Calculated properties

N_O defect in amorphous InGaZnO4, charge -1, as a nitride ion, with N bonded to Ga at 1.88 Å, Zn at 1.94 Å, Zn at 2.07 Å, In at 2.26 Å by r²SCAN (remark: a learned potential made the glass) → maximum harmonic wavenumber ν̃_max of the defect atoms, host held fixed 659 1/cm, Bader charge of that N -1.55 e
CH2CO/RhSi(011) (MnP-type, Si-terminated, axes b < a < c) by r2SCAN+rVV10//rev-vdW-DF2 (remark: the same calculation in rev-vdW-DF2 missed its lab check) → adsorption energy (negative values indicate binding) -1.94 eV, formation energy referenced to gas-phase CH4, H2O and H2 2.35 eV
2H-aluminum nitride, Na_i, defect charge +1, concentration 1e20 cm⁻³, carrier-phonon scattering not included by HSE06 (partly with r2SCAN force constants) + T-matrix and Boltzmann transport (remark: the same calculation in r2SCAN missed its lab check on dopants that give free carriers; the defect's scattering is probably a little low) → mean phonon scattering rate at 2 THz due solely to defect-induced IFC changes 0.15 ns⁻¹, mean phonon scattering rate at 3 THz due solely to defect-induced IFC changes 0.76 ns⁻¹, mean phonon scattering rate at 4 THz due solely to defect-induced IFC changes 2.4 ns⁻¹, mean phonon scattering rate at 6 THz due solely to defect-induced IFC changes 21 ns⁻¹, mean phonon scattering rate at 8 THz due solely to defect-induced IFC changes 94 ns⁻¹, mean phonon scattering rate at 12 THz due solely to defect-induced IFC changes 130 ns⁻¹
the gas-phase dissociation WCl3Br → WCl2Br + Cl by B2GP-PLYP-D3(BJ)//ωB97X-D3(BJ) (remark: not checked against measurements) → bond strength (BDE, 0 K) 3.95 eV
Rh (rhodium metal) [Fm-3m], A step (close-packed, with a square microfacet) on the (111) surface, unreconstructed, monatomic step, from vicinal (112), terrace width 6.2 Å by LDA on rescaled PBEsol geometries (remark: the same calculation in r2SCAN+rVV10 missed its lab check) → E_step per period along the step 604 meV, step formation energy β per unit length 227.7 meV/Å
breaking of the B-N bond in a cluster model of SiBN, B(OH)2-NHSiH3, on reaction with HF in the aqueous phase, 3 added explicit waters, c(etchant) = 1 mol/L, associative path instead of the lowest path located by ωB97M-V/SMD//B3LYP-D4 (remark: this method missed its lab check) → Gibbs free energy of activation ΔG‡ at 25 °C for the greatest climb from the reactants or any previously reached minimum 75.9 kJ mol⁻¹
amorphous Ga-Zn mixed oxide with a molar Ga-to-Zn ratio of 5:1, O atom (bonded to 3 Ga; 3.97 Å from the defect) at interstitial H (charge -1; as H on metal; nearest metals Ga at 1.6 Å, Ga at 2.1 Å, Ga at 3.0 Å, Ga at 3.1 Å and Zn at 3.3 Å) by r²SCAN (remark: such values missed their lab check; a learned potential made the glass; usually not the lowest form at this charge; includes a lasting rearrangement of the glass) → C_Q(¹⁷O) 3.21 MHz, electric-field-gradient (EFG) asymmetry η 0.32
an extra Cu atom in amorphous SiBCN with 8% H, charge +1, Fermi level at mid-gap, mean over cells' lowest sites by PBEsol on r2SCAN geometries (remark: not checked against measurements; the glass is a bond-switching model; the guest binds to a flaw of the glass in some cells; the glass settled further in some cells) → formation energy in the Cu-rich limit (bulk Cu reference) 0.61 eV, E_sol (ref. free Cu atom) -3.46 eV
gas-phase dissociative electron attachment e⁻ + RuCp(SiH3)(CO)2 → RuCp(CO)2 + SiH3⁻ by PBE0-D3(BJ)//ωB97X-D3(BJ) (remark: not checked against measurements) → thermodynamic energy threshold E_thr at 0 K 1.74 eV
alpha-germanium, vanadium in an interstitial position, most stable configuration on the diffusion path by HSE (remark: the same calculation in r2SCAN missed its lab check) → isotropic elastic dipole in charge state +2 with the Fermi level at the VBM (positive for lattice expansion) 6.4 eV
Σ33 (441)[1-10] symmetric tilt grain boundary in bcc Mo by r²SCAN (remark: this method missed its lab check) → GBE 1.996 J m⁻², interfacial excess volume per unit area 0.25 Å
freestanding rutile-type SnO2 (P42/mnm) nanosheet with (001) faces and a thickness of 7 cation layers, before adsorption by r2SCAN+rVV10 (remark: not checked against measurements) → mean Bader charge of the cations in cation layer 1, counted inward from the surface and averaged over the two faces 2.34 e, mean Bader charge of the cations in cation layer 2, counted inward from the surface and averaged over the two faces 2.58 e, mean Bader charge of the cations in cation layer 3, counted inward from the surface and averaged over the two faces 2.60 e, mean Bader charge of the cations in cation layer 4, counted inward from the surface and averaged over the two faces 2.59 e
wurtzite Al0.83Sc0.17N with 2.08% Gd on the cation sublattice, zero pressure, one Al39Sc8GdN48 SQS by HSE (remark: the same calculation in r2SCAN+rVV10 missed its lab check) → ε_∞,⊥ 4.52, ε_∞ parallel to c 4.69
amorphous oxide with a metal composition of In:Ga:Zn = 4:2:3, O atom (bonded to 1 In, 1 Ga and 2 Zn; 3.12 Å from the defect) at interstitial H (charge +1; as a hydroxyl; nearest metals Zn at 2.3 Å, In at 2.4 Å, Ga at 2.5 Å, Zn at 2.7 Å and In at 3.0 Å) by r²SCAN (remark: such values missed their lab check; a learned potential made the glass; includes a lasting rearrangement of the glass) → C_Q(¹⁷O) 2.64 MHz, electric-field-gradient (EFG) asymmetry η 0.50
bare Cu2O(111), ordered monolayer of the sulfonic acid C10H5F17O3S (R-SO3H → RSO3* + H*, R = 1H,1H,2H,2H-perfluorodecyl, H* on a surface anion), 2.15 molecules per nm², 2 per cell by rev-vdW-DF2 (remark: not checked against measurements; a non-stoichiometric surface may be more stable; includes a rearrangement of the surface) → monolayer formation energy per molecule from the uncoated substrate and the vapor (negative values favorable) -2.68 eV, area-normalized reaction energy with respect to the uncoated substrate and the vapor (negative values favorable) -5.8 eV/nm²
CH2CCHCCH(a) → CHCCHCCH(a) + H(a) on the Al-terminated (100) face of RuAl by harmonic transition-state theory on RPBE//rev-vdW-DF2 → log10 of the rate constant of the forward reaction in s⁻¹ at 200 °C 3.1, log10 of the rate constant of the forward reaction in s⁻¹ at 300 °C 4.8, log10 of the rate constant of the forward reaction in s⁻¹ at 400 °C 6.1, log10 of the backward rate constant in site⁻¹ s⁻¹ at 300 °C and unit coverages 4.5, log10 of the fraction of gas-phase collisions with the surface that lead to reaction at 300 °C -0.3
amorphous HfO2 with 6.7 OH per 100 Å² of surface, reaction Hf(NMe2)4 → HfC8H24N4(H)* (in which the surface's O-H bond parts, with what it took from the surface in brackets; Hf(NMe2)4 = tetrakis(dimethylamido)hafnium) at a full inhibitor layer of CF3COOH (bound by CF3COOH + OH* → C2O2F3* + H2O; 4.2 per nm²), less one molecule per cell,, 1.19 nm² supercell by optB88-vdW//r2SCAN+rVV10 (remark: not checked against measurements; one patch of a glass that a learned potential made) → reaction energy with the products still adsorbed, referenced to the separated reactants -1.56 eV
vacuum-separated Hf0.5Zr0.5O2 (100) slab containing 6 cation planes and constructed from the nonpolar orthorhombic structure (space group Pbcn), indexed using lattice parameters 4.9, 5.7 and 5.2 Å, alternating planes of hafnium and zirconium, uptake of 1 H2O per 30 Å² cell on each face by HSE06 on r2SCAN+rVV10 geometries (remark: the same calculation in r2SCAN+rVV10 missed its lab check) → surface energy (mean of both faces, relative to the crystal and free H2O at 0 K) 0.91 J m⁻², total-energy change on adsorption per H2O added to the pristine slab (negative if stabilizing) -1.790 eV
gas-phase ion-pair formation e⁻ + Nb(OEt) → Nb⁺ + OEt⁻ + e⁻ by PBE0-D3(BJ)//ωB97X-D3(BJ) (remark: not checked against measurements; an atom's spin-orbit lowering may be too small) → thermodynamic energy threshold E_thr at 0 K 9.43 eV
breakdown of Al(CH3)Cl already adsorbed on Al/Ir-terminated IrAl(110) into AlCl* and CH3* by r2SCAN+rVV10//rev-vdW-DF2 (remark: the same calculation in rev-vdW-DF2 missed its lab check; no saddle was found on the path) → energy barrier of the proposed pathway from the adsorbed reactant 0.21 eV
antipolar Pbca phase of ZrO2 with Ca substituted on 3.12% of the cation sites and 1.56% of the O sites vacant for charge compensation, in-plane cell vectors of the polar phase's (111) plane scaled by -2% biaxial strain, own orientation of lowest energy, one special quasi-random Zr31CaO63 cell by GGA-PBEsol (remark: not checked against measurements) → computed bandgap energy (counting any defect levels) 3.69 eV
dissociation of adsorbed SiF2 into adsorbed SiF and F on Ir(211) by harmonic transition-state theory on r2SCAN+rVV10//rev-vdW-DF2 (remark: the same calculation in rev-vdW-DF2 missed its lab check on barriers) → log10 of the rate constant of the forward reaction in s⁻¹ at 200 °C 5.0, log10 of the rate constant of the forward reaction in s⁻¹ at 300 °C 6.3, log10 of the rate constant of the forward reaction in s⁻¹ at 400 °C 7.2, log10 of the backward rate constant in site⁻¹ s⁻¹ at 300 °C and unit coverages 5.2, log10 of the fraction of gas-phase collisions with the surface that lead to reaction at 300 °C 0.0
Si(CH3)(OC(CH3)(CHC(CH3)(O))) on Ru(0001) by rev-vdW-DF2 → longest C-C bond length in the adsorbate 1.52 Å
bare W(110) slab, reaction Ru(cymene)(chd) → RuC16H20* + H* + H* (in which further bonds part too; Ru(cymene)(chd) = (1,3-cyclohexadiene)(p-cymene)ruthenium), 1.13 nm² supercell by RPBE//r2SCAN+rVV10 (remark: r2SCAN+rVV10 missed its lab check on barriers; crowded by its periodic images; from a constrained structure, not a true saddle; the adsorbed molecule has a nearly broken bond) → E_TS − E_IS, with the adsorbed state as initial state (IS) 0.45 eV
SiH3Cl(a) → SiH3(a) + Cl(a) on the Si-terminated (110) face of Mo3Si by harmonic transition-state theory on rev-vdW-DF2 (remark: this method missed its lab check on barriers) → log10 of the rate constant of the forward reaction in s⁻¹ at 200 °C 10.4, log10 of the rate constant of the forward reaction in s⁻¹ at 300 °C 10.8, log10 of the rate constant of the forward reaction in s⁻¹ at 400 °C 11.0, log10 of the backward rate constant in site⁻¹ s⁻¹ at 300 °C and unit coverages 11.0, log10 of the fraction of gas-phase collisions with the surface that lead to reaction at 300 °C 0.0
bare (010) surface of NiSi (space group Pnma, b < a and b < c), Cl atom (in Cl2Sn; bonded to Sn, and to Ni of the surface) of reacted SnCl4 (split into Cl2Sn (on Ni and Si) and 2 × Cl (on Si)), surface coverage 0.89 nm⁻² by RPBE ΔSCF on r2SCAN+rVV10 geometries (remark: not checked against measurements; the thin slab distorts; the surface is metastable, as it has a lower form; other products may be lower) → Cl 2p3/2 binding energy shift relative to Cl bonded to Sn in gas-phase SnCl4 (work function of the adsorbate-free surface added) -3.54 eV
elementary step Al(CH3)2Cl* → Al(CH3)2* + Cl* at the Al/Co-terminated (110) surface of CoAl by optB88-vdW//rev-vdW-DF2 (remark: the same calculation in rev-vdW-DF2 missed its lab check; it probably has a faster way to split; no saddle was found on the path) → energy barrier of the proposed pathway from the adsorbed reactant 0.00 eV, highest energy on the proposed pathway, relative to the vapour-phase reactant -1.54 eV
a single Mo adatom on two layers of pseudomorphic Co on Cu(100) by RPBE (remark: not checked against measurements; functionals disagree on its spin; the added element's arrangement is assumed) → activation energy for adatom hopping along the easiest direction 0.575 eV, adatom–substrate atom exchange barrier 0.425 eV
amorphous SiO2 with 4.1 OH per 100 Å² of surface, reaction O-H* + PH2(tBu) → O-PH(tBu)* + H2 (PH2(tBu) = (tert-butyl)phosphine), 1.45 nm² supercell by r2SCAN+rVV10 (remark: one patch of a glass that a learned potential made; the slab has a lower form) → H-H separation at the saddle point (bond formed in the reaction) 1.06 Å, d_TS(P–O) of the bond formed in the reaction 2.00 Å, d_TS(O–H) of the bond cleaved in the reaction 1.17 Å, d_TS(P–H) of the bond cleaved in the reaction 1.74 Å, TS imaginary frequency (lower bound) 1417 1/cm
the gas-phase dissociative electron attachment e⁻ + Hf(NMe2)4 → Hf(NMe2)3⁻ + NMe2 by r2SCAN-D4//ωB97X-D3(BJ) (remark: not checked against measurements) → thermodynamic energy threshold E_thr at 0 K 3.76 eV
amorphous In-Ga-Zn oxide (In:Ga:Zn = 5:1:3), O atom (bonded to 3 In and 1 Zn; 2.98 Å from the defect) at an O vacancy holding two H (charge 0; as two H on metals; the missing O was bonded to 2 In and 1 Zn; nearest metals In at 2.1 Å, In at 2.1 Å, Zn at 2.2 Å, In at 3.2 Å and Zn at 3.2 Å) by r²SCAN (remark: such values missed their lab check; a learned potential made the glass; the sign means little, as η is near 1) → C_Q(¹⁷O) 2.11 MHz, electric-field-gradient (EFG) asymmetry η 0.93
amorphous In-Ga mixed oxide with a molar In-to-Ga ratio of 1:1, O atom (bonded to 2 In and 1 Ga; 3.50 Å from the defect) at an O vacancy (charge 0; the missing O was bonded to 1 In and 2 Ga; nearest metals Ga at 1.6 Å, In at 2.2 Å, Ga at 3.1 Å, Ga at 3.7 Å and In at 3.8 Å) by r²SCAN (remark: such values missed their lab check; a learned potential made the glass) → C_Q(¹⁷O) 5.29 MHz, electric-field-gradient (EFG) asymmetry η 0.55